Calculated properties

Crystal; Space group; Theory; Direct absorption edge (α = 1 μm⁻¹) [eV]; Calculated absorption edge offset above Eg [eV]; Direct absorption edge (α = 10 μm⁻¹) [eV]; Coefficient of direct absorption for 589 nm light [per μm]; Theoretical maximum power conversion efficiency of a 0.5 μm thick solar cell from direct absorption [%]
BaSr2MnS4; Cmcm; r2SCAN+rVV10 shifted to the HSE06 gap; 3.54; 0.60; 3.83; 0.00; 1.1
LaAg(SO4)2; P-1; r2SCAN shifted to the HSE06 gap; 6.08; 0.12; 7.54; 0.00; 0.0